At the DFT (r2SCAN) level, an As–F defect pair (As_{Si}–F_{i}) in diamond cubic Si in Fd-3m (charge 0) (remark: such values missed their lab check; one k-point can split like atoms by about 0.3 eV; the frozen core may make Si's shifts 10 to 20% too large) shows an initial-state Si 2p BE shift vs. pristine bulk (one atom, 6.0 Å from defect center) of -0.17 eV.